DFT results

boron nitride [F-43m], primary knock-on boron atom, struck atom coordinated to 4 N, 184 atoms per cell, 0 K, momentum transfer along [0.34 0.92 -1], 49° off the direction to a bonded atom, B lying 2.5 Å downrange at a lateral offset of 0.6 Å; r2SCAN molecular dynamics; farthest excursion of the struck atom (after a recoil of 67.5 eV): 3.87 Å; farthest excursion of the struck atom (after a recoil of 74 eV): 3.93 Å
disilicon dinitride oxide, primary knock-on silicon atom, sinoite structure, c < b < a, PKA with 3 N and 1 O nearest neighbours, 200 atoms at 0 K, launch direction [-0.25 0.69 1] lying 46° from the nearest bond, closest pass 0.5 Å to the O atom 3.3 Å ahead; r2SCAN molecular dynamics; farthest excursion of the struck atom (after a recoil of 11.9 eV): 1.60 Å; farthest excursion of the struck atom (after a recoil of 14.3 eV): 1.72 Å; farthest excursion of the struck atom (after a recoil of 17.2 eV): 1.84 Å; farthest excursion of the struck atom (after a recoil of 20.6 eV): 2.04 Å; farthest excursion of the struck atom (after a recoil of 24.8 eV): 2.37 Å; farthest excursion of the struck atom (after a recoil of 29.7 eV): 2.62 Å
aluminum nitride [P63mc], primary knock-on aluminum atom, wurtzite (B4), 4-fold coordinated by N, 192-atom box at 0 K, initial momentum tilted about 3° from [000-1] and 69° from the bond vector toward a neighbor, with the N atom 3.1 Å ahead lying 0.2 Å off the recoil axis; r2SCAN molecular dynamics; farthest excursion of the struck atom (after a recoil of 11.9 eV): 1.53 Å; farthest excursion of the struck atom (after a recoil of 14.3 eV): 1.61 Å; farthest excursion of the struck atom (after a recoil of 17.2 eV): 1.69 Å; farthest excursion of the struck atom (after a recoil of 20.6 eV): 1.77 Å; farthest excursion of the struck atom (after a recoil of 24.8 eV): 1.85 Å; farthest excursion of the struck atom (after a recoil of 29.7 eV): 1.93 Å
InP [F-43m], recoiling P atom, bonded to 4 In, 144-atom cell at 0 K, kicked along [0.75 0.4 1], 54° from pointing at a bonded neighbour, on a line that passes 1.4 Å from the P atom 3.9 Å ahead; r2SCAN molecular dynamics (remark: may be off, as a trajectory didn't conserve energy well); farthest excursion of the struck atom (after a recoil of 10.9 eV): 5.47 Å
ordered In0.5Ga0.5As, primary knock-on arsenic atom, CuAu-ordered ZB, first shell 2 Ga and 2 In, 144 atoms per supercell, 0 K, recoil direction [0.53 -1 -0.79], 57° off the closest bond, b = 1.5 Å from the In atom 4.7 Å downstream; r2SCAN molecular dynamics; farthest excursion of the struck atom (after a recoil of 6.91 eV): 2.58 Å; farthest excursion of the struck atom (after a recoil of 8.29 eV): 2.90 Å; farthest excursion of the struck atom (after a recoil of 9.95 eV): 3.46 Å; farthest excursion of the struck atom (after a recoil of 10.9 eV): 4.06 Å; farthest excursion of the struck atom (after a recoil of 11.9 eV): 5.91 Å